crystal; space group; case; method; remark; result
triclinic In2O(PO4); P-1, #2; at 300 K; r2SCAN; -; "phonon thermal conductivity in the a direction inside one 100 nm grain 2.6 W/mK; intragrain lattice thermal conductivity along b for a grain size of 100 nm 3.2 W/mK; lattice contribution to the thermal conductivity along c within one grain of size 100 nm 2.2 W/mK"
trigonal SrBiSbO6; P-31c, #163; -; r2SCAN; -; "position of the strongest Raman peak 586 1/cm; percentage of the total Raman spectral area in the strongest line 73; scattering efficiency of the most intense Raman band 670 ×10⁻⁹ per cm per sr; Raman scattering efficiency dS/dΩ summed over all modes 920 ×10⁻⁹ per cm per sr; orientationally averaged clamped-ion permittivity 3.67"
monoclinic C2H4AgN5O5; Cc, #9; electrons in the conduction band; HSE06 + SOC; The electrons are so heavy that they may hop rather than move in bands, which the calculation assumes; "Seebeck coefficient at 900 K and a carrier concentration of 1e+18 cm⁻³ -826 uV/K; Seebeck coefficient at 900 K and a carrier concentration of 1e+19 cm⁻³ -628 uV/K; Seebeck coefficient at 900 K and a carrier concentration of 1e+20 cm⁻³ -429 uV/K; Seebeck coefficient at 900 K and a carrier concentration of 1e+21 cm⁻³ -227 uV/K"
wurtzite GaAs; -; electrons in the conduction band; HSE06 + SOC; -; "Seebeck coefficient at 600 K and a carrier concentration of 1e+18 cm⁻³ -378 uV/K; Seebeck coefficient at 600 K and a carrier concentration of 1e+19 cm⁻³ -217 uV/K; Seebeck coefficient at 600 K and a carrier concentration of 1e+20 cm⁻³ -136 uV/K"